Computed values

Task: estimate the RPBE ΔSCF on r2SCAN+rVV10 geometries result for a surface Rh atom (bonded to 9 Rh, and to F of the adsorbate; level with the adsorbate-free surface's top heavy atom; one of 2 alike) beside intact adsorbed SF4 on bare (111)-oriented rhodium surface (coverage 1.01 per nm²) (remark: its lab check passed, but had no case like this).
Answer: Rh 3d5/2 binding energy (referenced to the Fermi level, calibrated to one measured line) 306.90 eV and EB(Rh 3d5/2) − EB(substrate Rh 3d5/2) -0.32 eV